DFT results

TaC [Fm-3m, cubic], fluorine trapped by the tantalum vacancy / RPBE on rescaled r2SCAN geometries (remark: not checked against measurements) / base-10 logarithm of the number of vacancies per host atom needed to bind half of the fluorine atoms at 100 °C: -41.7 / base-10 logarithm of the number of vacancies per host atom needed to bind half of the fluorine atoms at 400 °C: -23.4 / base-10 logarithm of the number of vacancies per host atom needed to bind half of the fluorine atoms at 800 °C: -15.0
IrAl [Pm-3m], F trapped at a vacancy of Al / DFT-r2SCAN (remark: not checked against measurements; the real crystal is probably full of vacancies, unlike this ideal one) / base-10 logarithm of the number of vacancies per host atom needed to bind half of the fluorine atoms at 100 °C: -25.9 / base-10 logarithm of the number of vacancies per host atom needed to bind half of the fluorine atoms at 400 °C: -14.3 / base-10 logarithm of the number of vacancies per host atom needed to bind half of the fluorine atoms at 800 °C: -9.0
AlRu [Pm-3m, cubic], fluorine trapped by the aluminum vacancy / DFT-r2SCAN (remark: not checked against measurements; the lone vacancy reconstructs, with one Ru atom moved from its own site to a site of Al) / base-10 logarithm of the number of vacancies per host atom needed to bind half of the fluorine atoms at 100 °C: -42.2 / base-10 logarithm of the number of vacancies per host atom needed to bind half of the fluorine atoms at 400 °C: -23.5 / base-10 logarithm of the number of vacancies per host atom needed to bind half of the fluorine atoms at 800 °C: -14.9
AlTi [P4/mmm, tetragonal], fluorine trapped by the titanium vacancy / PBEsol on rescaled r2SCAN geometries (remark: not checked against measurements; run without spin, though r2SCAN would give the crystal moments) / base-10 logarithm of the number of vacancies per host atom needed to bind half of the fluorine atoms at 100 °C: -16.6 / base-10 logarithm of the number of vacancies per host atom needed to bind half of the fluorine atoms at 400 °C: -9.7 / base-10 logarithm of the number of vacancies per host atom needed to bind half of the fluorine atoms at 800 °C: -6.5
NiSi [Pnma, orthorhombic], fluorine trapped by the nickel vacancy / RPBE on rescaled r2SCAN geometries (remark: not checked against measurements) / base-10 logarithm of the number of vacancies per host atom needed to bind half of the fluorine atoms at 100 °C: -24.0 / base-10 logarithm of the number of vacancies per host atom needed to bind half of the fluorine atoms at 400 °C: -13.4 / base-10 logarithm of the number of vacancies per host atom needed to bind half of the fluorine atoms at 800 °C: -8.5
WN [Pm-3m, cubic], fluorine trapped by the nitrogen vacancy / r2SCAN+rVV10 on rescaled r2SCAN geometries (remark: not checked against measurements; the lowest interstitial has a host atom off its site, which may take a high barrier to reach; in the undisturbed crystal it would dissolve less, bind to vacancies much more strongly and perhaps move faster) / base-10 logarithm of the number of vacancies per host atom needed to bind half of the fluorine atoms at 100 °C: -44.5 / base-10 logarithm of the number of vacancies per host atom needed to bind half of the fluorine atoms at 400 °C: -24.5 / base-10 logarithm of the number of vacancies per host atom needed to bind half of the fluorine atoms at 800 °C: -15.3
Al2Au [Fm-3m, cubic], fluorine trapped by the gold vacancy / DFT-r2SCAN (remark: not checked against measurements) / base-10 logarithm of the number of vacancies per host atom needed to bind half of the fluorine atoms at 100 °C: -26.1 / base-10 logarithm of the number of vacancies per host atom needed to bind half of the fluorine atoms at 400 °C: -14.5 / base-10 logarithm of the number of vacancies per host atom needed to bind half of the fluorine atoms at 800 °C: -9.1
Al3Nb [I4/mmm, tetragonal], fluorine trapped by the niobium vacancy / DFT-r2SCAN (remark: not checked against measurements) / base-10 logarithm of the number of vacancies per host atom needed to bind half of the fluorine atoms at 100 °C: -33.4 / base-10 logarithm of the number of vacancies per host atom needed to bind half of the fluorine atoms at 400 °C: -19.0 / base-10 logarithm of the number of vacancies per host atom needed to bind half of the fluorine atoms at 800 °C: -12.3
W [Pm-3n, cubic], F–vacancy complex, minimum-energy site among the crystallographically distinct W positions / r2SCAN+rVV10 on rescaled r2SCAN geometries (remark: not checked against measurements) / base-10 logarithm of the number of vacancies per host atom needed to bind half of the fluorine atoms at 100 °C: -46.6 / base-10 logarithm of the number of vacancies per host atom needed to bind half of the fluorine atoms at 400 °C: -26.1 / base-10 logarithm of the number of vacancies per host atom needed to bind half of the fluorine atoms at 800 °C: -16.5
AlRh [Pm-3m, cubic], fluorine trapped by the rhodium vacancy / RPBE on rescaled r2SCAN geometries (remark: not checked against measurements) / base-10 logarithm of the number of vacancies per host atom needed to bind half of the fluorine atoms at 100 °C: -37.7 / base-10 logarithm of the number of vacancies per host atom needed to bind half of the fluorine atoms at 400 °C: -21.6 / base-10 logarithm of the number of vacancies per host atom needed to bind half of the fluorine atoms at 800 °C: -14.1
Ti2N [P4_2/mnm, tetragonal], fluorine trapped by the titanium vacancy / PBEsol on rescaled r2SCAN geometries (remark: not checked against measurements) / base-10 logarithm of the number of vacancies per host atom needed to bind half of the fluorine atoms at 100 °C: -18.7 / base-10 logarithm of the number of vacancies per host atom needed to bind half of the fluorine atoms at 400 °C: -10.5 / base-10 logarithm of the number of vacancies per host atom needed to bind half of the fluorine atoms at 800 °C: -6.8
TiSi [Pnma, orthorhombic], fluorine trapped by the silicon vacancy / PBEsol on rescaled r2SCAN geometries (remark: not checked against measurements) / base-10 logarithm of the number of vacancies per host atom needed to bind half of the fluorine atoms at 100 °C: -47.0 / base-10 logarithm of the number of vacancies per host atom needed to bind half of the fluorine atoms at 400 °C: -26.4 / base-10 logarithm of the number of vacancies per host atom needed to bind half of the fluorine atoms at 800 °C: -16.8
CoSi [P213], F trapped at a vacancy of Si / RPBE on rescaled r2SCAN geometries (remark: not checked against measurements) / base-10 logarithm of the number of vacancies per host atom needed to bind half of the fluorine atoms at 100 °C: -43.3 / base-10 logarithm of the number of vacancies per host atom needed to bind half of the fluorine atoms at 400 °C: -24.3 / base-10 logarithm of the number of vacancies per host atom needed to bind half of the fluorine atoms at 800 °C: -15.5
TiSi2 [Cmcm, orthorhombic], fluorine trapped by the titanium vacancy / r2SCAN+rVV10 on rescaled r2SCAN geometries (remark: not checked against measurements) / base-10 logarithm of the number of vacancies per host atom needed to bind half of the fluorine atoms at 100 °C: -25.3 / base-10 logarithm of the number of vacancies per host atom needed to bind half of the fluorine atoms at 400 °C: -14.3 / base-10 logarithm of the number of vacancies per host atom needed to bind half of the fluorine atoms at 800 °C: -9.2
AlNi3 [Pm-3m, cubic], fluorine trapped by the nickel vacancy / DFT-r2SCAN (remark: not checked against measurements; run without spin, though r2SCAN would give the crystal moments) / base-10 logarithm of the number of vacancies per host atom needed to bind half of the fluorine atoms at 100 °C: -34.4 / base-10 logarithm of the number of vacancies per host atom needed to bind half of the fluorine atoms at 400 °C: -19.7 / base-10 logarithm of the number of vacancies per host atom needed to bind half of the fluorine atoms at 800 °C: -12.9
Cu [Fm-3m], F trapped at a vacancy / PBEsol on rescaled r2SCAN geometries (remark: not checked against measurements; it has a very soft mode at the vacancy, so its vibrations are rough) / base-10 logarithm of the number of vacancies per host atom needed to bind half of the fluorine atoms at 100 °C: -32.6 / base-10 logarithm of the number of vacancies per host atom needed to bind half of the fluorine atoms at 400 °C: -19.0 / base-10 logarithm of the number of vacancies per host atom needed to bind half of the fluorine atoms at 800 °C: -12.7
AlCo [Pm-3m, cubic], fluorine trapped by the cobalt vacancy / DFT-r2SCAN (remark: not checked against measurements; run without spin, though r2SCAN would give the crystal moments) / base-10 logarithm of the number of vacancies per host atom needed to bind half of the fluorine atoms at 100 °C: -39.1 / base-10 logarithm of the number of vacancies per host atom needed to bind half of the fluorine atoms at 400 °C: -22.1 / base-10 logarithm of the number of vacancies per host atom needed to bind half of the fluorine atoms at 800 °C: -14.3
AlSc [Pm-3m, cubic], fluorine trapped by the aluminum vacancy / RPBE on rescaled r2SCAN geometries (remark: not checked against measurements) / base-10 logarithm of the number of vacancies per host atom needed to bind half of the fluorine atoms at 100 °C: -17.0 / base-10 logarithm of the number of vacancies per host atom needed to bind half of the fluorine atoms at 400 °C: -9.5 / base-10 logarithm of the number of vacancies per host atom needed to bind half of the fluorine atoms at 800 °C: -6.1
Ni3Si [Pm-3m, cubic], fluorine trapped by the nickel vacancy / DFT-r2SCAN (remark: not checked against measurements) / base-10 logarithm of the number of vacancies per host atom needed to bind half of the fluorine atoms at 100 °C: -31.8 / base-10 logarithm of the number of vacancies per host atom needed to bind half of the fluorine atoms at 400 °C: -18.1 / base-10 logarithm of the number of vacancies per host atom needed to bind half of the fluorine atoms at 800 °C: -11.8
Al3Ru2 [I4/mmm, tetragonal], fluorine trapped by the ruthenium vacancy / DFT-r2SCAN (remark: not checked against measurements) / base-10 logarithm of the number of vacancies per host atom needed to bind half of the fluorine atoms at 100 °C: -42.6 / base-10 logarithm of the number of vacancies per host atom needed to bind half of the fluorine atoms at 400 °C: -23.6 / base-10 logarithm of the number of vacancies per host atom needed to bind half of the fluorine atoms at 800 °C: -14.8
AlMo3 [Pm-3n, cubic], fluorine trapped by the molybdenum vacancy / RPBE on rescaled r2SCAN geometries (remark: not checked against measurements) / base-10 logarithm of the number of vacancies per host atom needed to bind half of the fluorine atoms at 100 °C: -42.8 / base-10 logarithm of the number of vacancies per host atom needed to bind half of the fluorine atoms at 400 °C: -24.1 / base-10 logarithm of the number of vacancies per host atom needed to bind half of the fluorine atoms at 800 °C: -15.4
AlTiN2 [I4_1/amd, tetragonal], fluorine trapped by the aluminum vacancy / DFT-r2SCAN (remark: not checked against measurements; the lone vacancy reconstructs, with one Ti atom moved from its own site to a site of Al) / base-10 logarithm of the number of vacancies per host atom needed to bind half of the fluorine atoms at 100 °C: -18.3 / base-10 logarithm of the number of vacancies per host atom needed to bind half of the fluorine atoms at 400 °C: -10.2 / base-10 logarithm of the number of vacancies per host atom needed to bind half of the fluorine atoms at 800 °C: -6.4